First-principles data

According to v2-sregTM, a (110) slab of Ba2IrO6 (Fm-3m) (5.7-Å-thick slab) has a work function of 5.2 eV.
According to r2SCAN, the (001) surface of TiVGe (Pnma) (12.0 Å film) has a work function of 4.2 eV.
According to HSE06, the (10-11) surface of Ag5Cu4 (P-3m1) (9.5 Å film) has a work function of 4.2 eV.
At the LDA level, a (110) slab of HfTiCu (P4/nmm) (4.3-Å-thick slab) shows a work function of 3.7 eV.
According to PBEsol, a (110) film of Nb5Pd4As4 (approx. thickness 7 Å, Au instead of the outermost Pd) has a work function of 4.8 eV.
At the PBEsol level, the (110) surface of MgSc2Ir (P4/mmm) (17.6 Å film) shows a work function of 3.5 eV.
According to HSE06, a (100) slab of Ba6Mg2In (Fmmm) (6.1-Å-thick slab) has a work function of 2.4 eV.
At the r2SCAN level, a (100) slab of AgCuZn2 (I-4m2) (7.4-Å-thick slab) (remark: doubtful) shows a work function of 4.3 eV.